HSE06 gives the point defect H_i⁰ in SrSnP2O8 in P-3, No. 147 (36-atom cell, from the pure elements) (remark: doubtful: it includes the strain energy of another functional's geometry) an energy of formation of 1.29 eV.

r2SCAN gives the (10-10) surface of CoPtF6 in R-3 (7.2 Å film) a net spin moment of 0.47 Bohr magnetons per atom.

r2SCAN predicts that Cs4AsI in C2/m has an atomic volume of 59.0 Å³ per atom.

EAM (force field) gives Ta2Ni5 in Ibam (remark: without LO-TO splitting) a top zone-centre optical mode of 328 1/cm.

evGW@r2SCAN gives CdZn2STe2 in I-4m2 a calculated largest energy gap near the Fermi level of 1.866 eV and a calculated HOMO-LUMO gap of 1.866 eV.

r2SCAN predicts that the point defect V_N⁰ (site 2 of 3) in scandium gallium aluminum nitride (ScGa3Al2N6) in P-4m2, No. 115 (48-atom cell, from the pure elements) has an energy of formation of 5.00 eV.

r2SCAN+D3(BJ)-ATM gives lithium hafnium chloride (Li2HfCl6) in R-3, No. 148 a calculated direct band gap of 4.680 eV.

HSE06 gives the point defect Zn_Sn (4-fold site) in intermetallic La2Cu4AlSn3 in C222, No. 21 (1 in 9) a density of states within about 0.4 eV of the Fermi energy of 0.333 states/eV per atom.

PBEsol predicts that the point defect V_In⁰ (site 1 of 3) in indium gallium nitride (In3Ga2N5) in Cm, No. 8 (30-atom cell) has a mean outward displacement of first-shell atoms from the defect site of 0.115 Å and a maximum host-atom displacement of 0.126 Å.

N12 gives the point defect Mg_Mn in intermetallic MnFe2Al in I4/mmm, No. 139 (1 in 8) (remark: doubtful: it includes the strain energy of another functional's geometry) a substitutional energy of 1.63 eV.

PBEsol predicts that the point defect Ti_Zr in intermetallic ScZr4 in C2/m, No. 12 (1 in 24) has a density of states within about 0.4 eV of the Fermi energy of 1.406 states/eV per atom.

HSE06 predicts that the point defect Te_In in 3R-AgInO2 (1 in 7) has a substitutional energy of 3.96 eV.